SmMoO3 (Pnma, No. 62), double counting: following, kelvin: 600; r2SCAN+DMFT at 600 K (remark: 4f levels left out); magnetic ions' share of the states at the poorer edge of the gap by DMFT, taken as 0 if there is no gap or a wide band sets it: 77 %
Nb4O3N (Pm-3m, No. 221), double counting: following, kelvin: 600; r2SCAN+DMFT at 600 K; magnetic ions' share of the states at the poorer edge of the gap by DMFT, taken as 0 if there is no gap or a wide band sets it: 0.00 %
cubic perovskite SrTcO3, double counting: following, kelvin: 600; r2SCAN+DMFT at 600 K; magnetic ions' share of the states at the poorer edge of the gap by DMFT, taken as 0 if there is no gap or a wide band sets it: 73 %
AlMo(BO3)2 (R-3), double counting: following, kelvin: 600; r2SCAN+DMFT at 600 K; magnetic ions' share of the states at the poorer edge of the gap by DMFT, taken as 0 if there is no gap or a wide band sets it: 86 %
Ti4O5 (I4/m, No. 87), j: 0.9, double counting: following, kelvin: 600; r2SCAN+DMFT at 600 K with J = 0.9 eV; magnetic ions' share of the states at the poorer edge of the gap by DMFT, taken as 0 if there is no gap or a wide band sets it: 0.00 %
CaV2O4 (P21/c), double counting: following, bands: pbesol, kelvin: 600; PBEsol+DMFT at 600 K; magnetic ions' share of the states at the poorer edge of the gap by DMFT, taken as 0 if there is no gap or a wide band sets it: 88 %
HgNiO2 (R-3m, No. 166), double counting: following, kelvin: 600; r2SCAN+DMFT at 600 K; magnetic ions' share of the states at the poorer edge of the gap by DMFT, taken as 0 if there is no gap or a wide band sets it: 8 %
WBO3 (R-3c, No. 167), double counting: following, kelvin: 600; r2SCAN+DMFT at 600 K; magnetic ions' share of the states at the poorer edge of the gap by DMFT, taken as 0 if there is no gap or a wide band sets it: 86 %
Ag2BiNi2V2O8(AsO4) (I41/acd), double counting: following, kelvin: 600; PBEsol+DMFT at 600 K; magnetic ions' share of the states at the poorer edge of the gap by DMFT, taken as 0 if there is no gap or a wide band sets it: 0.00 %
Mg2VO3 (Immm, No. 71), double counting: following, kelvin: 600; r2SCAN+DMFT at 600 K; magnetic ions' share of the states at the poorer edge of the gap by DMFT, taken as 0 if there is no gap or a wide band sets it: 90 %
V2B2C (R-3m, No. 166), double counting: fixed, kelvin: 600; r2SCAN+DMFT at 600 K with a fixed double counting; magnetic ions' share of the states at the poorer edge of the gap by DMFT, taken as 0 if there is no gap or a wide band sets it: 0.00 %
cubic SrVO3 (Pm-3m, No. 221), double counting: following, kelvin: 600; r2SCAN+DMFT at 600 K; magnetic ions' share of the states at the poorer edge of the gap by DMFT, taken as 0 if there is no gap or a wide band sets it: 0.00 %
Fe2Ir3Sn (Cmmm), double counting: fixed, kelvin: 600; r2SCAN+DMFT at 600 K with a fixed double counting; magnetic ions' share of the states at the poorer edge of the gap by DMFT, taken as 0 if there is no gap or a wide band sets it: 0.00 %